Within r²SCAN, Cu-site Al at the symmetric tilt grain boundary with (101) boundary plane and [010] tilt axis in θ-CuAl₂ (preferred site, one antisite in every 0.92 nm²) (remark: a lower structure of the clean boundary exists) is found to have a shortest Al-Cu interatomic distance around the antisite of 2.44 Å, a shortest Al-Al bond length at the antisite atom of 2.60 Å and a volume of the Voronoi cell centred on the Al antisite atom of 14.2 Å^3.